Simulation summary

Crystal  Symmetry  System  Theory  Result
Br5ClCs2Zr  I4mm  -  PET-OMAD-S (machine-learned potential)  bulk modulus K 11 GPa
EuTaS4  C2/c  -  PBEsol  heat of formation -1.25 eV atom⁻¹
La2MnO6Zn  R-3  -  vdW-DF-cx  net magnetization 0.30 μ_B/atom
C2GaTi3 MAX phase  -  -  PET-OMAD-S (machine-learned potential)  GH 114.6 GPa; VRH Young's modulus 276.5 GPa; c11 323.3 GPa; c12 91.21 GPa; c13 79.92 GPa; c33 271.6 GPa
Co2NiAgAl4  Pmm2  -  LDA  net magnetization 0.00 μ_B/atom
YSc3In2N6  Amm2  -3.6% biaxial strain in the (001) plane, other dimensions held  HSE06  calculated E_gap 1.63 eV
AsIn2P  Pm  biaxially strained by +0.8% in the (001) plane  r2SCAN  lattice constant a 7.414 Å; b lattice parameter 4.283 Å; c 10.35 Å; volumetric mass density 5.088 g/cc; mean NN distance 2.586 Å; minimum first-shell distance around P 2.564 Å
Al4LaNb2  I4/mmm  -  LDA+U  calculated E_gap 0.00 eV
CuTe2Y  C2/m  -  HSE06  electron effective mass m* 0.51 m_0
Cs2F4O2Pu  C2/m  -  PBEsol+SOC  net magnetization 0.19 μ_B/atom
AlPt8  I4/mmm  -  r2SCAN  lattice constant a 8.323 Å; c 3.914 Å; volumetric mass density 19.45 g/cc; mean NN distance 2.721 Å
NbRu2Ti3  P4/mmm  in the unit cell of Ti3NbCo2  PBEsol  c33 340.5 GPa; c44 101.5 GPa; Poisson's ratio νH in the Hill approximation 0.323; vL (polycrystal) 6.652 km/s; polycrystalline shear wave velocity 3.401 km/s; Debye characteristic temperature from elastic data 470.0 K
Mn4Nb5Ru  P4/mmm  biaxially strained by +2% in the (001) plane  r2SCAN  lattice constant a 3.132 Å; c 15.22 Å; volumetric mass density 8.738 g/cc; mean NN distance 2.668 Å; minimum first-shell distance around Mn 2.647 Å; d_max from Mn to its first coordination shell 2.698 Å
AuFePt6  I4/mmm  -  MACE-MPA-0 (machine-learned potential)  bulk modulus K 224 GPa
F3LiMoNa2O3  R3  -  r2SCAN  cell volume per atom 12.1 Å³/atom
Fe7Ni  I4/mmm  -  PBEsol  cell volume per atom 11.0 Å³/atom